Computed values

## tetragonal Pd2 Sc3 in #127
r2SCAN results
⟨q_Bader⟩(Sc): 1.37 e
⟨q_Bader⟩(Pd): -2.06 e

## CsBi4F13 in I-4
r2SCAN results
V/N: 15.7 Å³/atom